First-principles data

- BeB [R-3m]: PBE shear modulus 72 GPa, Young's modulus 192 GPa
- half-Heusler LuPdSb: r2SCAN shear modulus 50 GPa, Young's modulus 128 GPa
- WFeC [Pnma]: r2SCAN shear modulus 135.9 GPa, Young's modulus 353 GPa
- TiSn2O6 [P42/mnm]: PBE shear modulus 91.7 GPa, Young's modulus 236 GPa
- OsSbTe [P21/c]: r²SCAN+rVV10 shear modulus 92 GPa, Young's modulus 225 GPa
- Gd2ZrPt2 [R-3]: r2SCAN shear modulus 19 GPa, Young's modulus 53 GPa
- D022 TiAl3 [I4/mmm]: r2SCAN shear modulus 97 GPa, Young's modulus 228 GPa; vs lab value: shear modulus 93 GPa (tI8, polycrystal, average of single-crystal constants), Young's modulus 215.7 GPa (D0_22)
- Na2B3O [I4/mmm]: r²SCAN+rVV10 shear modulus 59 GPa, Young's modulus 149 GPa